First-principles data

According to DFT-PBE, α-cristobalite GeO2 in P41212 has a calculated largest gap near EF of 3.139 eV and a calculated occupied-unoccupied gap of 3.139 eV. In the lab, GeO2 (rutile, P42/mnm) shows a band gap of 4.6 eV.

According to DFT-PBEsol, a (11-20)-oriented surface of Sn3SeTe2 in P-3m1 (4.5-Å-thick slab) has a valence band maximum below the vacuum level of 4.68 eV.